Computed values

a collision-limit estimate on PBE0-D3(BJ) predicts that the gas-phase reaction In(SiH3)Cl2 → InCl2 + SiH3 (remark: not checked against measurements) has a log10 of an upper bound on the high-pressure rate constant in s⁻¹ (200 °C) of -9.6, a log10 of an upper bound on the high-pressure rate constant in s⁻¹ (300 °C) of -4.8 and a log10 of an upper bound on the high-pressure rate constant in s⁻¹ (400 °C) of -1.4. BEEF-vdW on rescaled rev-vdW-DF2 geometries gives subsurface interstitial N under the stepped Ru(10-15) surface (1.0 N atoms/nm², most stable site up to 2.15 Å deep) (remark: the same calculation in rev-vdW-DF2 missed its lab check on pure metals) an absorption energy (N taken from gaseous NH3 minus 3/2 H2, negative if exothermic) of 1.30 eV and an energy relative to N on the surface of 1.60 eV. rev-vdW-DF2 gives the band of the bend of OH bonded to three Al (mixed with the antisymmetric Al-O stretch of OH bonded to three Al; the lower in wavenumber of 2 such; 7 modes per cell) on chlorinated α-Al2O3(0001), with 5.1 terminal Cl and 5.1 bridging OH per nm² (simulation cell of 1.4 nm²) (remark: such values missed their lab check in r2SCAN+rVV10; less sure, as it couples to atoms that were held) a harmonic wavenumber (intensity-weighted mean) of 676 cm-1. r2SCAN meta-GGA gives substitutional osmium on the cobalt site (Os_Co) in CoSi2 [Fm-3m] a Bader charge of Os of -2.29 e, a magnetic moment of Os of 0 μB, a relaxation volume of 8.4 Å³ and a shortest Os-Si distance of 2.42 Å. r2SCAN molecular dynamics predicts that the recoil ejection of H2O from the surface of fluorinated monoclinic HfO2(001), with 7.6 bridging F per nm², then modified (added HF: 5.7 per nm²) (kick along the outward normal to the group H2O as a whole, which has 1 O-Hf bond to the surface and whose O lies 0.31 Å below the highest atom, 1.06 nm² cell at 0 K, one trajectory after a recoil of 1.552 eV) (remark: may be off, as the trajectory didn't conserve energy well) has a largest displacement in the slab (as the H2O comes clear) of 0.92 Å. r2SCAN with a full core hole predicts that an O atom (neighbours Zn at 1.98 Å (which has 4 O), In at 2.16 Å (6 O), In at 2.19 Å (6 O), In at 2.30 Å (6 O)) in non-crystalline In-Zn oxide of metal composition In:Zn = 2:1 (quenched structure 6, no defects, broadening of 1 eV, energy axis shifted so the ZnO peak matches experiment) (remark: not checked against measurements; a learned potential made the glass) has a peak cross-section of the O K-edge absorption (1st of 4 peaks) of 1.15 Mb, a peak cross-section of the O K-edge absorption (2nd of 4 peaks) of 0.71 Mb, a peak cross-section of the O K-edge absorption (3rd of 4 peaks) of 0.72 Mb and a peak cross-section of the O K-edge absorption (4th of 4 peaks) of 0.35 Mb. r2SCAN+rVV10//rev-vdW-DF2 gives CH3 on the Si-terminated IrSi(011) surface (axes b < a < c) with a precoverage of 8.9 Cl per nm² (A = 1.57 nm²) (remark: the same calculation in rev-vdW-DF2 missed its lab check on clean surfaces) an adsorption energy (negative if bound) of -1.84 eV and a change in adsorption energy from the clean surface (positive if weaker) of 0.87 eV. DD-PBE0 on HSE06 geometries gives rhodium at an interstitial site (Rh_i) in 4H-CSi (4H polytype, charge +1, spin 1, about C3v symmetry, nucleus: C with 4 Si at 1.88 to 1.90 Å, 5.0 Å from the atom with the most spin, mean of 6 alike) (remark: the ground state is unsure) an isotropic ¹³C hyperfine coupling a of 3.45 MHz, an axial ¹³C hyperfine coupling b (A∥ = a + 2b) of 0.27 MHz and a net spin on the atom (in its Voronoi cell) of 0.005 electrons. B3LYP-D4/C-PCM with no outer waters predicts that the aqueous [Zr(C6H5O7)(OH)2(H2O)2]⁻ ion (capped octahedral, singlet, ligand bound by 1 alcohol O and 2 carboxyl O, protonated at carboxyl O; ligand, in any protonation state: citrate) has a highest harmonic wavenumber of 3822 cm-1. r2SCAN+rVV10 predicts that the reaction SiH2(g) + NH2* → NH(SiH3)* (insertion in a surface bond) at a surface In atom on H-precovered InN(0001), reaction site excepted (H adatoms at 0.75 per surface atom, one of them on an adjacent In, 1.30 nm² cell) (remark: the surface rearranged as it relaxed) has a Si-N distance at the transition state (a bond that the reaction forms) of 1.82 Å, a Si-H distance at the transition state (a bond that the reaction forms) of 1.58 Å, a N-H distance at the transition state (a bond that the reaction breaks) of 1.47 Å and a lower bound on the transition state's imaginary frequency of 1526 cm-1. HSE06 on r2SCAN geometries predicts that an O atom (of a hydroxyl; neighbours Ga at 1.93 Å (which has 5 O), Zn at 2.08 Å (5 O), Zn at 2.16 Å (5 O); H at 0.973 Å; 0.97 Å from the defect) at interstitial H (charge +1; as a hydroxyl; nearest metals Zn at 2.4 Å, Ga at 2.4 Å, Ga at 2.5 Å, Zn at 2.6 Å and Ga at 2.7 Å) in non-crystalline Ga-Zn oxide of metal composition Ga:Zn = 2:1 (remark: such values missed their lab check; a learned potential made the glass) has a quadrupole coupling C_Q of ¹⁷O of -5.20 MHz and a field-gradient asymmetry η of 0.87. ωB97M-V/SMD//B3LYP-D4 predicts that the third transition state in the aqueous cleavage of the Si-N bond of Si(CH3)2(NH2)-NHSiH3 (a cluster model of SiCN) by H3PO4 with H3O⁺ (3 further explicit waters, etchant at 1 mol/L, its parts already together, associative path; at this point: Si-N breaks) has a Si-N Wiberg bond order (bond to the leaving group) of 0.09, an intrinsic atomic orbital charge on the central Si of 1.65 e and an intrinsic atomic orbital charge on the leaving N of -1.00 e.